crystal  symmetry  functional  result
HoCuSnCl6  R3  DFT (PBEsol)  largest coupling of a shear thickness vibration 4.1 %; largest transverse coefficient e31,f of a clamped film 0.22 C/m²; largest harvesting figure e31,f²/ε 0.4 GPa
Lu2SbCl2  P-3m1  r2SCAN+rVV10, for the best-conducting or the mean polarisation  photon energy at which transitions between bands give an ε2 of 1 for the best-conducting or the mean polarisation 1.17 eV; energy of the lowest plasmon for the best-conducting or the mean polarisation 13.90 eV